PBE+D3(BJ) run on ZrTe2 (P-3m1), on the lattice of PtTe2 finished: density of states within about 0.2 eV of the Fermi level = 0.515 states/eV per atom, mean Fermi velocity = 4.276 10⁵ m/s, elastic constant C11 = 100.1 GPa, elastic constant C12 = 81.55 GPa, elastic constant C13 = 147.6 GPa, elastic constant C33 = 179.6 GPa
rSCAN run on AuAg₃In (R3m, rhombohedral), (0001) biaxial strain, ε = -0.75% (remark: doubtful) finished: density of states within about 0.2 eV of the Fermi level = 0.317 states/eV per atom
PBE run on NiCuAl₄ (P4/mmm, tetragonal) finished: density of states within about 0.2 eV of the Fermi level = 0.366 states/eV per atom
SCAN run on Mn2STe (R-3m), +2.4% uniaxial strain along [0001] (remark: doubtful) finished: density of states within about 0.2 eV of the Fermi level = 0.102 states/eV per atom
PBEsol run on ZrCl3 (P63/mcm) (remark: doubtful) finished: density of states within about 0.2 eV of the Fermi level = 0.402 states/eV per atom
PBE run on TiTa₂Ge₂Si₄ (C2, monoclinic) finished: density of states within about 0.2 eV of the Fermi level = 0.256 states/eV per atom
LDA run on PdAl₂Si₂ (P3̄m1, trigonal), same cell size and shape as PdAl₂Ge₂ finished: density of states within about 0.2 eV of the Fermi level = 0.347 states/eV per atom
r²SCAN+rVV10 run on TaMoSe₃Te (P3m1, trigonal), -1% uniaxial deformation along [11̄00] finished: density of states within about 0.2 eV of the Fermi level = 0.535 states/eV per atom